Compound; Space group; Method; Remark; Formation energy per atom [eV atom⁻¹]; lab value
MgCaTe2; P3m1, no. 156; DFT-PBEsol; -; -1.05; -
SnInAu; Amm2, no. 38; DFT-r2SCAN; -; -0.19; -
CuPt-ordered AlInP2; R3m, no. 160; r2SCAN+SOC; doubtful: it includes the strain energy of another functional's geometry; -0.53; -
Mg3Sb2; Pn-3m, no. 224; PET-OMat-S (machine-learned potential); -; -0.24; Mg3Sb2 (trigonal, P-3m1): formation enthalpy = -313 kJ/mol, or -0.649 eV/atom (298 K)
Sn2TaGeO8; I-42m, no. 121; MACE-MPA-0 (machine-learned potential); -; -2.01; -
ScYN2; P4/mmm, no. 123; PET-OMat-S (machine-learned potential); -; -1.80; -
RuTi2Sr3O9; P-3m1, no. 164; DFT-PBE; doubtful: it includes the strain energy of another functional's geometry; -2.71; -
In2Ga; I4/mmm; PET-OMAD-S (machine-learned potential); -; 0.04; -
InI; Cmcm, no. 63; DFT-r2SCAN; -; -0.66; formation enthalpy = -116.3 kJ/mol (298 K)
Cd4YSbS3O; Pmmm, no. 47; DFT-PBE; -; -0.73; -
PbSnSi4Ge6; Pm, no. 6; DFT-PBE; -; 0.11; -
Tl9ScYLa; P3m1, no. 156; DFT-PBEsol; -; -0.29; -